Within PBEsol, the Vac_O^0 defect (next to 1 Hf, 1 Ti and 1 V) in orthorhombic Hf1 O8 Ti2 V1 (#65) (24 atoms per supercell) (remark: doubtful) is found to have a spin polarization near the Fermi level of 80.63 %.